Calculated properties

cubic aluminum phosphide, Mg at an interstitial site, in the q = +2 charge state
functional: DFT-r2SCAN
on-site IFC of Mg (isotropic): 10.0 eV/Å²

cubic diamond (carbon), Mg at an interstitial site, in the q = -2 charge state
functional: DFT-PBEsol
remark: from a small supercell, whose images affect the defect strongly
on-site spring constant k_min of magnesium in the most compliant direction: 22.9 eV/Å²
Mg self-force constant in the principal direction of intermediate stiffness: 30.2 eV/Å²
on-site force constant of Mg along the stiffest direction: 43.5 eV/Å²

α-gallium(III) oxide (R-3c, No. 167), Mg at an interstitial site, in the q = +2 charge state
functional: DFT-HSE06
on-site spring constant k_min of magnesium in the most compliant direction: 14.1 eV/Å²
Mg self-force constant in the principal direction of intermediate stiffness: 14.1 eV/Å²
on-site force constant of Mg along the stiffest direction: 28.1 eV/Å²